1. hexagonal Ta3NbC2N2 (P-6m2), (11-20) facet, 7.4 Å film: r2SCAN+SOC E_vac − E_F 4.38 eV
2. hexagonal PdNi5 intermetallic (P-62m), (10-10) facet, 7.5 Å film: DFT (PBEsol) E_vac − E_F 4.63 eV
3. orthorhombic MgYRh intermetallic (Pnma), (001) facet, 12.7 Å film: DFT (PBEsol) E_vac − E_F 3.21 eV
4. Au2AgZn4 (R-3m), (0001) surface, 20.7 Å film: DFT (PBEsol) E_vac − E_F 4.23 eV
5. CaNbO3 (R3c), (11-20) surface, 5.6 Å film: r2SCAN+D3(BJ)-ATM E_vac − E_F 2.66 eV
6. cubic hafnium rhodium carbide (Hf2Rh6C) (Fm-3m), (111) facet, 18.3 Å film: vdW-DF3-opt1 E_vac − E_F 5.32 eV
7. orthorhombic Ti2IrRh intermetallic (Cmcm), (001) facet, 6.4 Å film: DFT (PBEsol) E_vac − E_F 4.50 eV
8. NbWSSe3 (Pmn21), sheet, 1 layer: r2SCAN+D3(BJ) (remark: doubtful) E_vac − E_F 5.63 eV
9. orthorhombic Cu5Zn6 intermetallic (Immm), (010) facet, 9.4 Å film: HSE12s E_vac − E_F 4.14 eV
10. orthorhombic tantalum gallium nitride (Ta4Ga2N) (Pbam), (100) facet, 3.6 Å film: r2SCAN meta-GGA E_vac − E_F 4.25 eV
11. orthorhombic Pd2In intermetallic (Pnma), (001) facet, 8.2 Å film: HSE06 hybrid DFT E_vac − E_F 4.29 eV
12. trigonal MnTe2 (manganese ditelluride) (P-3m1), two-dimensional crystal, 2 layers: rVV10+SOC E_vac − E_F 4.74 eV
13. cubic LiMoOsAl intermetallic (F-43m), (110) facet, 10.6 Å film: HSEsol E_vac − E_F 4.16 eV
14. cubic IrRhZnAl intermetallic (F-43m), (110) facet, 10.5 Å film: r2SCAN meta-GGA E_vac − E_F 4.81 eV
15. tetragonal CuIn4 intermetallic (P4/nbm), (001) facet, 5.8 Å film: DFT (PBEsol) E_vac − E_F 4.10 eV
16. trigonal tungsten titanium carbide (WTiC2) (P31m), (10-10) facet, 5.9 Å film: HSE06 hybrid DFT E_vac − E_F 5.23 eV
17. rhombohedral Rh (elemental rhodium) (R-3m), (0001) facet, 4.4 Å film: HSE06 hybrid DFT E_vac − E_F 5.19 eV; vs experiment: Rh (Fm-3m): work function = 4.98 eV (thermionic)
18. monoclinic AuCu2In4 intermetallic (C2/m), (100) facet, 10.7 Å film: HSE06 hybrid DFT E_vac − E_F 4.17 eV
19. orthorhombic Ir5Al6 intermetallic (Immm), (001) facet, 6.3 Å film: DFT (PBEsol) E_vac − E_F 4.87 eV
20. AlB2-type yttrium disilicide, (10-11) facet, 10.4 Å film: r2SCAN meta-GGA E_vac − E_F 4.00 eV; vs experiment: YSi2 (phase not stated): work function = 3.2 eV (thermionic emission)
21. orthorhombic niobium molybdenum silicide (NbMoSi) (Pnma), (001) facet, 12.0 Å film: HSE12s E_vac − E_F 4.51 eV
22. monoclinic HfTiNi2 intermetallic (P2_1/m), (010) facet, 5.9 Å film: DFT-LDA E_vac − E_F 4.26 eV
23. Nb3Ge2 (P4/mbm), (100) surface, 6.8 Å film: HSE06 hybrid DFT E_vac − E_F 4.21 eV
24. monoclinic Sc5Co2 intermetallic (C2/c), (001) facet, 9.5 Å film: DFT-LDA E_vac − E_F 3.46 eV